DFT results

compound	system	functional	remark	total formation energy of the relaxed residual defects [eV]
silicon nitride	recoiling N atom, beta-Si3N4, struck atom on a threefold rotation axis, 3 bonds to Si, box of 182 atoms at 0 K, initial kinetic energy 17.2 eV directed away from one bonding partner at approx. 3° to the bond line, 58° from the vector to a bonded atom, polar angle 92° from c, N atom 2.5 Å ahead and 1.2 Å off the recoil line, single simulation	r²SCAN	not checked against measurements	8.47